According to LDA, Zr$_{4}$Co$_{4}$BiSb$_{3}$ (P-43m) (remark: doubtful: it includes the strain energy of another functional's geometry) has an energy relative to the composition-weighted average of ZrCoBi and ZrCoSb in their F-43m forms of 2.357 meV/atom.
At the rev-vdW-DF2 level, SnPtS4 (C2/m) shows a mean spacing of neighbouring layers of 5.549 Å.
At the PBE level, SrInAl$_{2}$Sb(11-20) surface (P3m1) (d$_{slab}$ = 4.5 Å) (remark: doubtful: it includes the strain energy of another functional's geometry) shows a surface energy γ of 0.44 J m⁻².
According to SevenNet-l3i5 (machine-learned potential), In$_{3}$Ga$_{2}$P$_{4}$As(11-20) surface (R3m) (d$_{slab}$ = 6.2 Å) has a surface energy γ of 0.59 J m⁻².
According to PBEsol, MoRuSi(110) surface (F-43m) (d$_{slab}$ = 10.2 Å) has a theoretical band gap of 0.00 eV.
According to PBEsol, the (100) surface of Re2Ni4GaAl (C2/m) (10.6 Å film) has a ⟨d$_{NN}$⟩ of 2.430 Å, a separation of the film's two opposite outermost atomic planes of 10.04 Å and a minimum interatomic distance of 2.351 Å.
At the r2SCAN+rVV10 level, BiSbSeTe$_{2}$ (R3m) (remark: doubtful: it includes the strain energy of another functional's geometry) shows an E$_{form}$ of -0.24 eV per atom.
According to PBE+D3(BJ), a nanosheet of 4H-stannic sulfide (P6$_{3}$mc) (thickness of 3 layers) has an EA of 5.31 eV. When SnS2 (P-3m1) is measured, the electron affinity is 4.16 eV (single crystal, 300 K, slight surface contamination, possible band bending, XPS and IPES).
At the PBE level, an Al substitutional on Si (Al$_\text{Si}$) (site 1 of 11) in Ge$_{3}$Si$_{11}$ (R3m) (sublattice concentration 1/33) (remark: doubtful) shows a theoretical widest DOS gap near the Fermi level E$_{F}$ of 0.391 eV and a theoretical ε(lowest unoccupied) − ε(highest occupied) of 0.000 eV.
According to HSE06@PBE, a nanosheet of PbO (plumbous oxide) has an EA of 1.89 eV.
According to PBE, a neutral vacant Cu site (Va$_\text{Cu}$) in KCuNb$_{2}$O$_{6}$ (R32) (simulation box of 40 atoms) has a mean outward displacement of first-shell atoms from the defect site of 0.302 Å and a max. displacement of host atoms of 0.302 Å.
At the PBEsol level, a (110) film of Cu (about 8 Å thick, with Ni for the outermost Cu) shows a ⟨d$_{NN}$⟩ of 2.396 Å, an out-of-plane distance between the outermost atoms of 5.990 Å and a substituent–host NN distance in the slab of 2.377 Å.
According to PBE, P(Te) in Pb3SSeTe (P3m1) (1 out of 4) has a unit-cell edge length a of 4.374 Å, a c of 10.83 Å, a mean distance between the dopant and its 6 nearest neighbours of 3.011 Å and a relative variation of the volume per atom of -2.565 %.
According to PBE, a neutral Te-on-Nb antisite in TaNbS2Te2 (P-6m2) (24-atom cell, from the pure elements) (remark: doubtful: it includes the strain energy of another functional's geometry) has an E$_{f}$ of 5.32 eV.
According to PBEsol, the (110) surface of SnGe (F-43m) (10.8 Å film, hydrogen-capped) has a slab thickness between the outermost non-H nuclei of 8.557 Å and a smallest separation between two non-hydrogen atoms of 2.621 Å.
At the PBEsol level, smithsonite (ZnCO3) (R-3c) shows a max. Γ phonon freq. (computed cell) of 1404 cm-1.